Simulation summary

## silicon, Ge–Se complex (Ge_Si–Se_Si), net spin 1 μB at charge +1 and 0 μB at charge 0
hybrid DFT (HSE06) results
ΔQ in the one-dimensional configuration coordinate diagram (+1/0): 0.36 amu^½ Å
maximum displacement of any atom between the q = +1 and q = 0 geometries: 0.02 Å

## clean MgO(100) surface, one impact of a neutral 35 eV Ar atom, incident along the normal, aimed at a point 0.1 Å from the highest Mg atom, on a line that passes 0.10 Å from Mg at the top and 0.09 Å from O 2.1 Å below the top, slab at 0 K, depths below the host's highest atom, negative above it
r²SCAN molecular dynamics results
remark: the total energy wasn't well conserved; one trajectory, not a mean
potential energy gained by the system at time 208.3 fs: 11.15 eV

## solid Mn(C10H27Si3)(C9H21Si2) (C10H27Si3 has SMILES C[Si](C)(C)[C-]([Si](C)(C)C)[Si](C)(C)C, C9H21Si2 has SMILES C[Si](C)(C)C=C[CH-][Si](C)(C)C), molecular crystal, space group P-1, 2 formula units per primitive cell
r²SCAN-D4//rev-vdW-DF2 results
remark: the same calculation in rev-vdW-DF2 missed its lab check on differences between like compounds
static sublimation energy without vibrational contributions: 122.2 kJ mol⁻¹
enthalpy change on sublimation at 298 K: 119.1 kJ mol⁻¹
D4 vdW part of the vibrationless sublimation energy: 92.7 kJ mol⁻¹

## anatase TiO2 [I41/amd], Bi on Ti's site, net spin 0 μB at charge +1 and 1 μB at charge 0
hybrid DFT (HSE06) results
remark: one charge is never the lowest (negative U); the host also self-traps holes; such energies were too low in their lab check
vertical PL energy, valence band hole captured by the defect at q = 0: 1.89 eV

## α-cristobalite SiO2(101) with 4.9 single silanols per nm², band of the O-H stretch of OH bonded to Hf (the 3rd highest in wavenumber of 3 such; one mode per cell) at the reacting site after the step O-Hf(C5H5)(OH)2* + H2O → O-Hf(OH)3* + CpH (earlier: HfCp(NMe2)3 binds at O-H and loses NMe2 as HNMe2, then H2O replaces the grafted group's NMe2 with OH, releasing HNMe2 (twice)), 1.6 nm² cell
r²SCAN+rVV10 results
remark: not checked against measurements; the product may have lower forms
per-cell infrared absorption intensity for light polarized normal to the surface: 14 km/mol

## In-Ga-Zn oxide (amorphous, 4:1:1 metal atomic ratio), H atom (neighbours In at 1.86 Å (which has 5 O), In at 1.90 Å (5 O); nearest O at 2.35 and 2.46 Å) at an O vacancy with one H 4.0 Å away (charge 0; as H on metal; the missing O was bonded to 3 In and 1 Ga; the metals nearest to the vacant site are In at 1.8 Å, In at 1.9 Å, In at 2.5 Å, In at 3.3 Å and In at 3.4 Å)
LAK on r²SCAN geometries results
remark: not checked against measurements; a learned potential made the glass; it may ionize in a larger cell; this form is never the stable one in HSE06
isotropic ¹H HFCC: 14 MHz
weakest principal hyperfine coupling to the hydrogen-1 nucleus: 12.8 MHz
principal value of A(¹H) with the second-largest magnitude: 13.5 MHz
principal hyperfine parameter Aii of ¹H (largest in magnitude): 15.8 MHz

## amorphous In-Zn-O with In:Zn = 1:2, O atom (of a hydroxyl; neighbours Zn at 2.04 Å (which has 4 O), In at 2.16 Å (6 O), Zn at 2.20 Å (5 O); H at 0.974 Å; 0.97 Å from the defect) at interstitial H (charge +1; as a hydroxyl; nearest metals Zn at 2.4 Å, Zn at 2.5 Å, Zn at 2.5 Å, In at 2.6 Å and Zn at 2.6 Å)
LAK ΔSCF on r²SCAN geometries results
remark: a learned potential made the glass; without the cell's charged background, about 0.2 eV higher per unit of positive charge
O 1s chemical shift in binding energy, referenced to the average of all O sites in the defect-free film: 2.24 eV

## In₂O₃ in the amorphous state, In atom (bonded to 5 O; 3.36 Å from the defect) at an O vacancy holding one H (charge +1; as H on metal; the missing O was bonded to 4 In; nearest metals In at 2.3 Å, In at 2.4 Å, In at 2.5 Å, In at 2.6 Å and In at 3.5 Å)
DFT (r2SCAN) results
remark: such values missed their lab check, which had only other elements; a learned potential made the glass
C_Q(¹¹⁵In): -266 MHz
ηQ: 0.58